Computed values

SiBr on Mo(321) by r2SCAN+rVV10//rev-vdW-DF2 (remark: the same calculation in rev-vdW-DF2 missed its lab check) -> energy of formation from SiH4(g), HBr(g) and H2(g) -2.31 eV
β-Si3N4, B_N, threefold-axis N site (2c), charge state 0, off-site B configuration, isotropic average by r2SCAN + T-matrix and Boltzmann transport (remark: this method missed its lab check; this method makes the pure crystal's conductivity far too high; a defect's relative effect may be much too large) -> n_defect for a 10% reduction in κ_L at room temperature 1.4e+19 cm⁻³, n_defect for a 50% reduction in κ_L at room temperature 2.5e+20 cm⁻³
bare Cu(111) surface, Ge atom (bonded to 4 F, and to Cu of the surface) of intact adsorbed GeF4, surface coverage 1.14 nm⁻² by PBEsol ΔSCF on r2SCAN+rVV10 geometries (remark: not checked against measurements; a 3p hole stands in for the 3d one; at best metastable, as a reacted form is lower) -> work-function-corrected Ge 3d5/2 binding energy shift vs. Ge with 4 bonded F neighbours in GeF4 vapour (Φ of the adsorbate-free surface added) -5.99 eV
fully H-covered Si(110) surface (one terminal H per first-layer Si), band of the rock of CH3 bonded to Si (the highest in wavenumber of 3 such; 3 modes per cell) at the reacting site after the step Si-H* + SiMe3(NMe2) → Si-SiMe3* + HNMe2, 1.3 nm² supercell by rev-vdW-DF2 (remark: the product may have lower forms) -> intensity-weighted centroid of the harmonic frequencies 832 cm⁻¹
wurtzite GaN (P63mc), Na on Ga's site, charge -2 by GGA-PBEsol -> minimum principal value of the onsite force-constant tensor Φ_ii of the sodium atom 7.7 eV/Å², intermediate principal on-site spring constant k_mid of sodium 8.6 eV/Å², on-site spring constant k_max of sodium in the direction of greatest stiffness 8.6 eV/Å²
Pca2_1 ZrO2:(Al,Ga) with 6.25% Al and 6.25% Ga on the cation sublattice and 3.12% charge-compensating V_O on the O sublattice, no applied stress, one SQS realization with cell contents Zr28Al2Ga2O62 by LDA (remark: the polar phase is strongly distorted) -> ε_r^S (static, mean) 31.7, κ along the long axis a (static, fixed strain) 21.0, κ along b (static, fixed strain) 29.2, ε_c at fixed strain (static, polar axis) 44.9
underdense amorphous InGaZnO4 of density 5.24 g/cm³, O atom (bonded to 1 Ga and 2 Zn; 3.36 Å from the defect) at an O vacancy holding two H (charge +2; as one H on metal and a hydroxyl; the missing O was bonded to 2 Ga and 1 Zn; nearest metals Ga at 1.7 Å, Ga at 1.9 Å, In at 4.0 Å, Ga at 4.0 Å and Zn at 4.2 Å) by r²SCAN (remark: such values missed their lab check; a learned potential made the glass) -> C_Q(¹⁷O) 4.18 MHz, η (EFG) 0.67
Pca2₁ Hf0.5Zr0.5O2 with La on 6.25% and Ta on 6.25% of the cation sites, no applied stress, one SQS realization with cell contents Hf14Zr14La2Ta2O64 by r²SCAN -> ε_r^S (static, mean) 25.8, κ along the long axis a (static, fixed strain) 22.0, κ along b (static, fixed strain) 28.5, ε_c at fixed strain (static, polar axis) 26.8
gas-phase ion-pair formation e⁻ + SnCl3(OPh) → SnCl2(OPh)⁺ (rearranged) + Cl⁻ + e⁻ by PBE0-D3(BJ)//ωB97X-D3(BJ) (remark: not checked against measurements) -> thermodynamic threshold (T = 0 K) 7.28 eV
bare β-Ga2O3 (010) surface, Si atom (in C3H9Si; bonded to 3 C, and to O of the surface) of the adsorbed product of the step SiMe3(NMe2) → SiMe3* + NMe2*, surface coverage 0.73 nm⁻² by PBEsol ΔSCF on r2SCAN+rVV10 geometries (remark: not checked against measurements; the surface is metastable, as it has a lower form; the product may have lower forms) -> Si 2p3/2 BE shift relative to gas-phase TMSDMA (Si bonded to N and 3 C) 0.96 eV
gas-phase dissociation Ga(allyl)Me2⁺ → Ga(allyl)Me + CH3⁺ by ωB97M-V//ωB97X-D3(BJ) (remark: not checked against measurements) -> D(0 K) 5.40 eV
polar orthorhombic (Pca21) ZrO2, (111) film, -3% biaxial strain, homogeneous switching with exchange of the polar and spacer layers by r2SCAN+rVV10 (remark: not checked against measurements) -> P_sp (half the switching charge along c) 60.1 μC/cm2, out-of-plane spontaneous polarisation 36.3 μC/cm2